## Ge in Fd-3m, #227, ordered alloy formed by replacing 1 out of every 16 Ge atoms with Ga, F-43m Ge15Ga cell, zero net charge, (111)[11-2] shear deformation with all other strains free to relax
r2SCAN results
length of the most stretched Ge–Ga bond at 17.5% shear strain: 2.469 Å
length of the most stretched Ge–Ga bond at 21% shear strain: 2.483 Å
length of the most stretched Ge–Ga bond at 24.5% shear strain: 2.501 Å
length of the most stretched Ge–Ga bond at 28% shear strain: 2.517 Å
length of the most stretched Ge–Ga bond at 31.5% shear strain: 2.535 Å
length of the most stretched Ge–Ga bond at 35% shear strain: 2.552 Å